First-principles data

[MACE-MPA-0 (machine-learned potential)] Na2ZrTeO6 [R-3]: G_VRH = 59.12 GPa, Hill Young's modulus EH = 151.6 GPa, stiffness matrix element C11 = 223.1 GPa, stiffness matrix element C12 = 65.94 GPa, stiffness matrix element C13 = 70.58 GPa, stiffness matrix element C33 = 188.3 GPa
[MACE-MPA-0 (machine-learned potential)] Ag7Cu3 [C2/m]: G_VRH = 27.75 GPa, Hill Young's modulus EH = 75.55 GPa, VRH Poisson's ratio = 0.361, longitudinal sound velocity vl (polycrystalline) = 3.638 km/s, speed of sound (shear waves, polycrystal) = 1.696 km/s, Debye temperature (elastic) = 224.4 K
[DFT (r2SCAN)] In2PAs [P-4m2]: G_VRH = 31.73 GPa, Hill Young's modulus EH = 81.53 GPa, structural energy difference relative to the P3m1 form = -6.99 meV atom⁻¹, VRH Poisson's ratio = 0.285, Vickers hardness (empirical model) = 4.792 GPa
[WC] RhRbS2 [R-3m]: G_VRH = 38.60 GPa, Hill Young's modulus EH = 98.44 GPa, stiffness matrix element C11 = 155.1 GPa, stiffness matrix element C12 = 48.83 GPa, stiffness matrix element C13 = 44.42 GPa
[MACE-MPA-0 (machine-learned potential)] TaBa2GeO6 [P4/mmm]: G_VRH = 69.54 GPa, Hill Young's modulus EH = 173.7 GPa, stiffness matrix element C11 = 243.9 GPa, stiffness matrix element C12 = 74.85 GPa, stiffness matrix element C13 = 77.30 GPa, stiffness matrix element C33 = 132.9 GPa
[MACE-MPA-0 (machine-learned potential)] SnGe2Si3N8 [Pm]: G_VRH = 69.01 GPa, Hill Young's modulus EH = 182.2 GPa, VRH Poisson's ratio = 0.320, Vickers hardness (empirical model) = 10.42 GPa, longitudinal sound velocity vl (polycrystalline) = 7.643 km/s, speed of sound (shear waves, polycrystal) = 3.932 km/s
[MACE-MPA-0 (machine-learned potential)] MoNbB2 [Amm2]: G_VRH = 190.4 GPa, Hill Young's modulus EH = 478.4 GPa, VRH Poisson's ratio = 0.257, longitudinal sound velocity vl (polycrystalline) = 8.537 km/s, speed of sound (shear waves, polycrystal) = 4.885 km/s, Debye temperature (elastic) = 727.6 K
[EAM (force field)] Ni5Pd3 [P4/mmm]: G_VRH = 52.20 GPa, Hill Young's modulus EH = 140.4 GPa, stiffness matrix element C11 = 232.7 GPa, stiffness matrix element C12 = 86.19 GPa, stiffness matrix element C13 = 133.9 GPa, stiffness matrix element C33 = 181.5 GPa
[PET-OMAD-S (machine-learned potential)] MoRh2Al5 [Cm]: G_VRH = 62.98 GPa, Hill Young's modulus EH = 166.2 GPa, VRH Poisson's ratio = 0.320, longitudinal sound velocity vl (polycrystalline) = 6.136 km/s, speed of sound (shear waves, polycrystal) = 3.159 km/s, Debye temperature (elastic) = 433.3 K
[PET-OMat-S (machine-learned potential)] AlNi4Y2Si3 [P-4m2]: G_VRH = 59.02 GPa, Hill Young's modulus EH = 153.9 GPa, stiffness matrix element C11 = 209.5 GPa, stiffness matrix element C12 = 66.92 GPa, stiffness matrix element C13 = 110.9 GPa, stiffness matrix element C33 = 183.4 GPa
[MACE-MPA-0 (machine-learned potential)] Pd5Si2 [C2/c]: G_VRH = 32.53 GPa, Hill Young's modulus EH = 90.64 GPa, VRH Poisson's ratio = 0.393, longitudinal sound velocity vl (polycrystalline) = 4.450 km/s, speed of sound (shear waves, polycrystal) = 1.868 km/s, Debye temperature (elastic) = 255.2 K
[MACE-MPA-0 (machine-learned potential)] AgTmSe2 [P-421m]: G_VRH = 26.89 GPa, Hill Young's modulus EH = 68.17 GPa, stiffness matrix element C11 = 80.29 GPa, stiffness matrix element C12 = 34.80 GPa, stiffness matrix element C13 = 33.82 GPa, stiffness matrix element C33 = 74.99 GPa